Simulation summary

Neutral antisite Te on the Se sublattice (Te(Se)) in ordered YTe0.5Se0.5 in P63/mmc, hexagonal (32-atom cell) was studied in DFT (LDA), where its electronic DOS in a window of about ±0.4 eV centered on the Fermi energy equals 0.376 states/eV per atom.
Neutral antisite Pt on the Rh sublattice (Pt(Rh)) in Pt1 Rh1 Si1 in F-43m, cubic (48-atom cell) was studied in DFT (r2SCAN), where its electronic DOS in a window of about ±0.4 eV centered on the Fermi energy equals 0.291 states/eV per atom.
Within DFT (LDA), Te substituting for S (next to 1 Ag and 3 In) in AgInS2 in Pmn21 (1 in 16) is found to have an electronic DOS in a window of about ±0.4 eV centered on the Fermi energy of 0.067 states/eV per atom.
Within r²SCAN+rVV10, 6R-tantalum(IV) sulfide in R3m, rhombohedral is found to have an electronic DOS in a window of about ±0.4 eV centered on the Fermi energy of 0.508 states/eV per atom.